Computed values

Task: estimate the r2SCAN result for YScSi2O7 (C2).
Answer: energy offset between the first and second valence bands 0.12 eV

Q: What does r²SCAN+rVV10 give for C₁₀H₈N₂O₃S (P1̄)?
A: The formation enthalpy is -0.24 eV per atom.

Task: estimate the r2SCAN result for PbCa₃S₄ (Pmmm).
Answer: average Bader volume per Ca atom 13.6 Å³, average Bader volume per Pb atom 23.5 Å³ and average Bader volume per S atom 32.2 Å³

Task: estimate the r2SCAN result for hcp Eu (P6₃/mmc).
Answer: principal EFG component Vzz at the Eu site 1.88 ×10²¹ V/m², Eu quadrupolar asymmetry parameter ηQ 0.00, magnitude of CQ(Eu) 41.1 MHz and highest Eu NQR frequency 12.3 MHz

Q: What does r2SCAN give for SnNi₆Co (P6̄m2)?
A: The dNN(Ni–Ni) is 2.40 Å, the NN Co–Ni separation is 2.53 Å and the NN Ni–Sn separation is 2.55 Å.

Task: estimate the HSE06 result for UAuKTe₃ (Cmcm).
Answer: calculated energy band gap 1.25 eV

Task: estimate the r2SCAN result for PtCa₆Ba₂ (Fm3̄m).
Answer: ε2^inter(3 eV) 3.9 and ε2^inter(5 eV) 2.5

Task: estimate the r2SCAN result for Ag₅Ba₆ (Immm).
Answer: unscreened free-carrier plasma energy ħω_p 3.10 eV, unscreened plasma energy (minimum over polarisation directions) 2.83 eV, lowest plasmon energy ħω_pl 1.97 eV, above-plasmon transparency window width 0.00 eV, solar absorptance αs (opaque) 48 % and luminous transmittance of a 10 nm thick film 55 %